Simulation summary

harmonic transition-state theory on RPBE//rev-vdW-DF2 gives the reaction CH2C* → CHC* + H* on Al/Co-terminated CoAl(110) a log10 of the forward rate coefficient in s⁻¹ at 200 °C of 4.5, a log10 of the forward rate coefficient in s⁻¹ at 300 °C of 6.1, a log10 of the forward rate coefficient in s⁻¹ at 400 °C of 7.2 and a log10 of the backward rate constant in site⁻¹ s⁻¹ at 300 °C and unit coverages of 6.4.
B3LYP-D4/C-PCM predicts that neutral Ga–P bond hydrolysis in Ga(OH)2(H2O)–PH2 (GaP cluster model) in water (pure-water hydrolysis, 6 explicit water molecules added) (remark: this method missed its lab check; the metal has fewer neighbors than in many solids, so may react far more easily than its film; the metal may hold too few waters; ωB97M-V's barriers on metals are below measured ones) has an increase in Gibbs energy at 25 °C across the pair of points setting the barrier in ωB97M-V of 56.9 kJ/mol.
HISS predicts that V_O with added H near the a-SiO2/a-InGaZnO4 interface (6.3 Å from interface 2 on the amorphous InGaZnO4 side) (remark: one site in one model; shallow levels aren't counted; the passivant doesn't stay bonded at the defect) has a stable charge state at the a-InGaZnO4 VBM of 3 e and a stable charge state with the Fermi level at the conduction band minimum of a-InGaZnO4 of 1 e.
r2SCAN+rVV10 gives the reaction [C4H11O3P]* + Ru(dmbd)(CO)3 → [C4H11O3P]Ru(dmbd)(CO)2* + CO (Ru(dmbd)(CO)3 = tricarbonyl(2,3-dimethylbutadiene)ruthenium) at a full inhibitor layer of butylphosphonic acid (bound by BuPO3H2 → PC4H10O3* + ½ H2; 5.7 per nm²), less one molecule per cell, on bare Ru(0001) (1.57 nm² cell) (remark: not checked against measurements; a spectator ligand has slipped on or left its metal; the reference layer relaxed to a lower form) a reaction energy with the products still adsorbed, referenced to the separated reactants of 2.19 eV and a net reaction energy with reactants and products at infinite separation of 2.35 eV.
PBE0-D3(BJ)//ωB97X-D3(BJ) predicts that gaseous MoO2Cl(OtBu) (name: (tert-butoxo)chlorodioxomolybdenum) (remark: not checked against measurements) has an IP_vert of 10.66 eV, an IE_ad of 9.90 eV, an E(neutral) − E(anion) with both at the neutral equilibrium geometry of 0.90 eV, an adiabatic electron affinity (EA_a) of 1.84 eV and a negative-ion vertical detachment energy of 2.56 eV.
DFT (PBEsol) predicts that the (B_{In} + V_{In}) complex in zinc-blende indium phosphide (in the lowest-energy configuration along its migration path) (remark: the same calculation in r2SCAN missed its lab check) has a lowest principal value of the force dipole tensor at defect charge q = -3, Fermi level at the top of the valence band (positive when it dilates the crystal) of -26.9 eV, a median eigenvalue of Pij for q = -3 and EF = Ev (positive = lattice expansion) of -26.2 eV and a highest principal component of the elastic dipole tensor, P_max (charge state -3, Fermi level at the valence band maximum, positive for expansion of the host) of -22.0 eV.
DFT (r2SCAN) gives an O atom (neighbours Ga at 1.80 Å (which has 3 O), Ga at 1.80 Å (4 O); 2.93 Å from the defect) at an O vacancy (charge +1; the missing O was bonded to 3 Ga; nearest metals Ga at 1.8 Å, Ga at 1.8 Å, Ga at 2.4 Å, Ga at 3.3 Å and Zn at 3.4 Å) in a-InGaZnO (In:Ga:Zn = 1:2:1) (remark: a learned potential made the glass; this form is never the stable one in HSE06) a s-projected atomic spin population (PAW sphere) of 0.006 electrons and a p component of the local spin magnetization in the PAW sphere of 0.101 electrons.
r2SCAN + Boltzmann transport with a constant mean free path predicts that ZrRhSn (P-62m) (after r2SCAN structural relaxation) (remark: this method missed its lab check; so anisotropic that a polycrystal's value can lie far from the mean) has a nH(295 K) from the magnitude of the mean Hall coefficient of 0.280 ×10²² cm⁻³ and a Hall mobility μH at 295 K per nanometer of mean free path of 6.39 cm² V⁻¹ s⁻¹.
DFT (r2SCAN) predicts that the (P_{Si} + H_{i}) complex in β-silicon nitride (P63/m) (total magnetization (μB): 0 for q = 0, 1 for q = -1) (remark: it has rearranged away from the named sites; one charge is never the lowest (negative U); from an extrapolated curve; such barriers missed their lab check, and real ones can be far lower) has an Eb,n (classical, CC diagram, q = 0 before capture) of 0.05 eV, an electron capture barrier from Marcus theory (initial charge state 0) of 0.05 eV and a Marcus hole-capture barrier, q = -1 of 0.52 eV.
HSE06 ΔSCF on r2SCAN geometries predicts that an O atom (neighbours Ga at 1.84 Å (which has 5 O), Ga at 1.93 Å (6 O), Ga at 2.12 Å (5 O), Ga at 2.15 Å (5 O)) in amorphous form of Ga2O3 (quenched sample no. 1, free of defects) (remark: not checked against measurements; a learned potential made the glass) has an O 1s core-level shift (CLS) from the mean O binding energy in the pristine film of -0.24 eV.
rev-vdW-DF2//r2SCAN+rVV10 predicts that SiMe3(OMe) adsorbed on α-cristobalite SiO2(101) with 2.4 OSiMe3 and 2.4 OH per nm² (molecular adsorbate, areal density 0.61 nm⁻²) (remark: not checked against measurements; distant slab atoms move, so it may depend on the cell's size; one of several forms of this termination) has an Ead (negative values indicate attraction to the surface) of -0.57 eV.
scalar-relativistic r2SCAN predicts that the Kr + Ba system (two neutral atoms in free space) (lowest-energy electronic solution found) has an energy separation of the two lowest-lying electronic configurations found at an internuclear distance of 0.35 Å of 0.89 eV, an energy separation of the two lowest-lying electronic configurations found at an internuclear distance of 0.4 Å of 0.40 eV, an energy separation of the two lowest-lying electronic configurations found at an internuclear distance of 0.45 Å of 0.65 eV, an energy separation of the two lowest-lying electronic configurations found at an internuclear distance of 0.5 Å of 0.14 eV, an energy separation of the two lowest-lying electronic configurations found at an internuclear distance of 0.6 Å of 0.85 eV and an energy separation of the two lowest-lying electronic configurations found at an internuclear distance of 1 Å of 0.69 eV.
PBEsol on r2SCAN geometries predicts that W diffusing by the vacancy mechanism in hafnium (P63/mmc) (occupying the Hf lattice site, associated with a missing Hf atom) (remark: not checked against measurements) has an activation energy for migration within the (001) plane of 0.85 eV, an Em (3D), upper bound of 1.00 eV, an energy of the highest solute–vacancy exchange transition state above the lowest-energy solute–vacancy pair of 0.85 eV and a solute–vacancy binding enthalpy at 0 K (positive when the pair is bound) of 0.13 eV.
RPBE//r2SCAN+rVV10 gives the reaction Mo(cht)(CO)3 → C10H7MoO3* + H* (by C-H scission, on the surface's metal atoms; Mo(cht)(CO)3 = tricarbonyl(cycloheptatriene)molybdenum) on TiN (100), bare (surface cell area 1.16 nm²) (remark: r2SCAN+rVV10 missed its lab check on barriers) an apparent barrier (transition state vs. separated reactants) of 1.69 eV.
r2SCAN + a Boltzmann size-effect model predicts that TiNi2Cu (Pmmn) ((111) surface on top, current in-plane and orthogonal to [10-1], single-crystal, purely diffuse surfaces, a the shorter of the a and b axes) (remark: not checked against measurements; its bulk resistivity comes from a calculation that missed its lab check) has a 295 K resistivity of a square nanowire, 5 nm × 5 nm cross-section of 36.9 μΩ cm, a 295 K resistivity of a square nanowire, 10 nm × 10 nm cross-section of 25.4 μΩ cm and a 295 K resistivity of a square nanowire, 20 nm × 20 nm cross-section of 19.6 μΩ cm.
HSE06 on r2SCAN geometries predicts that an O atom (bonded to 2 In and 2 Zn; 2.95 Å from the defect) at interstitial H (charge +1; as a hydroxyl; nearest metals Zn at 2.5 Å, Zn at 2.6 Å, Ga at 2.7 Å, In at 2.7 Å and In at 2.9 Å) in a-InGaZnO (In:Ga:Zn = 2:2:1) (remark: such values missed their lab check; a learned potential made the glass) has a C_Q(¹⁷O) of -2.96 MHz.